formula	space group	functional	remark	result
LiBeAs	P4/nmm	PBEsol+D3(BJ)	without LO-TO splitting	top optical phonon 586 cm-1
TaVN2	Imm2	PBE	-	volume 10 Å³/atom